First-principles data

compound & symmetry & case & method & remark & result \\
\hline
Al4Ba7Ge9 & Fmm2 & neutral V_Ge center (site 3 of 5), 40-atom simulation cell, with respect to the elemental phases & HSE06 & doubtful: it includes the strain energy of another functional's geometry & formation energy 1.73 eV \\
(10-10) Al2Ga4Ag2Mg3 surface & P-3m1 & film thickness 7.6 Å & HSE06 & - & density of states within about 0.2 eV of the Fermi level 0.336 states/eV per atom \\
(10-10) InPd2Sr surface & P63/mmc & film thickness 7.9 Å & PBEsol & - & surface energy 1.16 J/m2 \\
(010) ordered Mg0.4Cd0.6S surface & Imm2 & film thickness 10.2 Å & HSE06 & - & surface energy 0.57 J/m2 \\
CuNi2 & C2/c & - & PBEsol & - & volume 10.7 Å³/atom \\
CeH2P2O6 & - & nanosheet & r2SCAN & - & ionization energy 7.04 eV \\
BiAu2Mg & P4/mmm & neutral Mg_Au center, 32-atom simulation cell, with respect to the elemental phases & HSE06 & doubtful: it includes the strain energy of another functional's geometry & formation energy 0.12 eV \\
Pt3La3Ge & P-1 & neutral V_La center (15-fold site), 28 atoms/cell & r2SCAN & - & density of states within about 0.4 eV of the Fermi level 0.708 states/eV per atom \\
(110) Ru3MnV2 surface & P4/mmm & film thickness 8.5 Å & PBEsol & not the ground state & work function 4.87 eV \\
HgCdMgTe3 & P-4m2 & neutral V_Cd center, 24 atoms/cell & PBEsol & doubtful & net spin moment of the cell 0.272 μB; largest spin moment on one atom 0.047 μB \\
SnPd2Ba5 & Fmmm & neutral V_Pd center (site 2 of 2), 32 atoms/cell & HSEsol & - & largest spin moment on one atom 0.059 μB \\
Cr & Pm-3n & Sb substituting for Cr (14-fold site), 1 in 32 & HISS & - & density of states within about 0.4 eV of the Fermi level 0.429 states/eV per atom \\
Sn8La2Mg & Cmmm & Ga_Sn center (site 2 of 3), sublattice concentration 1/24 & LDA & - & density of states within about 0.4 eV of the Fermi level 0.500 states/eV per atom \\
(010) ordered Cs0.5K0.5C surface & Pnma & film thickness 11.7 Å & r2SCAN & - & electron affinity 0.50 eV \\
WMoZr3 & Cmcm & - & SOGGA & doubtful: it includes the strain energy of another functional's geometry & formation energy 0.14 eV/atom \\
Sn4ZnCo2 & R-3m & - & optPBE-vdW & doubtful: it includes the strain energy of another functional's geometry & formation energy -0.02 eV/atom \\
rubidium aluminate (RbAlO2) & I-42d & - & WC & - & hole mass (harmonic mean over directions) 1.748 m_e \\
Sn2ScBa3O9 & P-3m1 & Ge_Sn center, sublattice concentration 1/6 & PBEsol & - & substitution energy 0.01 eV \\
AlWO4 & I41/a & - & EV93 & - & density of states within about 0.4 eV of the Fermi level 0.468 states/eV per atom \\
PdPt2Ge & Fmmm & neutral Ge_Pd center, 32 atoms/cell & r2SCAN+SOC & - & density of states within about 0.4 eV of the Fermi level 0.396 states/eV per atom \\
WTi2ZrC4 & C2/m & - & HISS & - & computed band gap 0.00 eV \\
(10-11) Ca2BaP2 surface & P-3m1 & film thickness 14.5 Å & HSE06 & - & ionization energy 3.63 eV \\
ordered Mg0.5Cd0.25Zn0.25O & I-42m & - & optB86b-vdW & - & computed smallest direct gap 1.452 eV \\
AgS2 & Pa-3 & neutral Ag-on-S antisite, 24-atom cell & HSE03 & - & density of states within about 0.4 eV of the Fermi level 0.397 states/eV per atom \\